Calculated properties

When La$_{2}$Sc$_{4}$Ge$_{3}$O$_{2}$ (space group I4/mmm) is calculated with GGA-PBEsol, the lowest optical phonon at the zone centre (negative if imaginary) is 62.44 cm⁻¹.

When a 2D form of Sb$_{6}$S$_{4}$Te$_{5}$ (space group Cm) (2 monolayers) is calculated with r²SCAN+D3(BJ), the cleavage energy is 0.30 J/m².

When Zr$_{3}$Ti$_{2}$Zn (space group P4/mmm) is calculated with PET-MAD-S 1.6 (machine-learned potential) (remark: without LO-TO splitting), the highest zone-center phonon is 209 cm⁻¹.

We ran MS-B86bl on a neutral Zn-on-Te antisite in Zn4Se3Te (space group Amm2) (32-atom cell) (remark: doubtful: the moment doesn't fit the electron count, so bands are partly filled on this k-mesh) and found that its net spin moment of the cell is 1.889 μB and its largest spin moment on one atom is 0.209 μB.